- Ga12FeMn (space group Amm2, no. 38), neutral Vac_Ga defect (next to 1 Fe, 9 Ga and 1 Mn), supercell of 28 atoms: OFR2 (remark: doubtful: a label or description may not fit the structure that was computed) mean density of states in a window of roughly ±0.4 eV centred on E_F 0.371 states/eV per atom
- Al7CuNiPt3 (space group Amm2, no. 38), neutral Vac_Al defect (site 2 of 5), supercell of 24 atoms: r2SCAN meta-GGA mean density of states in a window of roughly ±0.4 eV centred on E_F 0.412 states/eV per atom
- Co2Ta (space group Fd-3m, no. 227), W_Ta defect, 1 out of 8: HSE06 hybrid DFT mean density of states in a window of roughly ±0.4 eV centred on E_F 0.737 states/eV per atom, spin polarisation near the Fermi level -5.36 %, highest spin moment of any atom 1.946 Bohr magnetons
- SnV2TaS8 (space group P2/m, no. 10): r2SCAN meta-GGA mean density of states in a window of roughly ±0.4 eV centred on E_F 0.368 states/eV per atom, spin polarisation near the Fermi level 81.63 %, highest spin moment of any atom 1.623 Bohr magnetons
- Zn6Cu6Mg (space group P6/mmm, no. 191): vdW-DF3-opt1 mean density of states in a window of roughly ±0.4 eV centred on E_F 0.279 states/eV per atom
- Ga2LaSi2 (space group P-3m1, no. 164), As_Si defect, 1 out of 18: DFT-LDA mean density of states in a window of roughly ±0.4 eV centred on E_F 0.373 states/eV per atom
- W2VGeSi5 (space group I4mm, no. 107), Ta_V defect, 1 out of 4: optB86b-vdW mean density of states in a window of roughly ±0.4 eV centred on E_F 0.249 states/eV per atom
- Sn6CuAu3Ni2 (space group P-3m1, no. 164): BLYP mean density of states in a window of roughly ±0.4 eV centred on E_F 0.408 states/eV per atom
- AlAuHf (space group P6_3/mmc, no. 194), neutral Vac_Al defect, supercell of 36 atoms: r2SCAN meta-GGA mean density of states in a window of roughly ±0.4 eV centred on E_F 0.565 states/eV per atom
- AgPdAl3 (space group P3m1): DFT-LDA mean density of states in a window of roughly ±0.4 eV centred on E_F 0.204 states/eV per atom
- Ni6ZrSi4 (space group P-6m2, no. 187): DFT-LDA mean density of states in a window of roughly ±0.4 eV centred on E_F 0.509 states/eV per atom
- Zr2NiAu3Al2 (space group P3m1): r2SCAN-L mean density of states in a window of roughly ±0.4 eV centred on E_F 0.495 states/eV per atom